At the hybrid DFT (HSE06) level, orthorhombic barium titanate shows a formation energy per atom of -3.23 eV per atom. In experiments on BaTiO3 (P4mm), the formation enthalpy is -1659.8 kJ/mol, or -3.4405 eV/atom (298 K).

At the DFT (r2SCAN) level, TbCuAl2 (Cmcm) shows a formation energy per atom of -0.49 eV per atom.

According to DFT (r2SCAN), BiCu3Ni4O12 (Im-3) has a formation energy per atom of -0.94 eV per atom.

At the DFT (r2SCAN) level, arsenopyrite-type FeAsTe shows a formation energy per atom of -0.12 eV per atom.

At the r2SCAN+rVV10 level, LiRhAl2 (Fm-3m) shows a formation energy per atom of -0.72 eV per atom.

According to DFT (r2SCAN), Pt3Be2Zn (P4/mmm) has a formation energy per atom of -0.74 eV per atom.

According to DFT (r2SCAN), monoclinic BiCaO2Cl (P2_1/m) has a formation energy per atom of -2.24 eV per atom.

At the DFT (r2SCAN) level, rhombohedral Cd2AuK (R3m) shows a formation energy per atom of -0.22 eV per atom.

According to r2SCAN0, Ca24CuMg7O32 (Fmmm) has a formation energy per atom of -3.00 eV per atom.

According to r2SCAN+rVV10, rhombohedral Al2Te3 (aluminum telluride) (R-3c) has a formation energy per atom of -0.43 eV per atom. Measurements on Al2Te3 (phase not stated) find a formation enthalpy of -76.2 kcal/mol (298 K, calorimetry).

According to DFT (r2SCAN), cubic Ta3ZrC4 (Pm-3m) has a formation energy per atom of -0.77 eV per atom.

According to DFT (r2SCAN), triclinic AuBi15Lu16O48 (P1) has a formation energy per atom of -2.47 eV per atom.

At the hybrid DFT (HSE06) level, orthorhombic Mg2BaO3 (Cmc2_1) shows a formation energy per atom of -2.64 eV per atom.

According to hybrid DFT (HSE06), orthorhombic Bi2O2S (bismuth oxysulfide) (Pnnm) has a formation energy per atom of -0.89 eV per atom.

According to vdW-DF3-opt2, tetragonal Nb2Te (P4/nmm) has a formation energy per atom of -0.28 eV per atom.

At the DFT (r2SCAN) level, La3N2 (R-3m) shows a formation energy per atom of -1.24 eV per atom.

At the DFT (r2SCAN) level, orthorhombic Ta2LaN4 (Pnma) shows a formation energy per atom of -1.42 eV per atom.

At the r2SCAN+rVV10 level, monoclinic GaLaSe2 (Pm) shows a formation energy per atom of -1.61 eV per atom.

According to r2SCAN+U, orthorhombic Mo8VGa7O32 (Fmm2) has a formation energy per atom of -2.06 eV per atom.

At the DFT (r2SCAN) level, orthorhombic GaDy2Si (Amm2) shows a formation energy per atom of -0.86 eV per atom.

According to DFT (r2SCAN), hexagonal Zn6Ca2Si3 (P-62m) has a formation energy per atom of -0.33 eV per atom.

According to DFT (r2SCAN), tetragonal Sn2Ti3 (P4/mbm) (treated as non-magnetic) has a formation energy per atom of -0.26 eV per atom.

According to hybrid DFT (HSE06), monoclinic CaGe4O9 (C2) has a formation energy per atom of -1.94 eV per atom.

At the r2SCANh level, tetragonal Hg3Mg4CaSi8P16 (I-4) shows a formation energy per atom of -0.39 eV per atom.